Simulation summary

PET-MAD-S 1.6+D3(BJ) (machine-learned potential) predicts that LaAt3 (Cmcm, orthorhombic) has a G_VRH of 11.96 GPa, an isotropic Young's modulus in the Voigt–Reuss–Hill (VRH) scheme of 30.93 GPa and a Poisson's ratio νH in the Hill approximation of 0.293.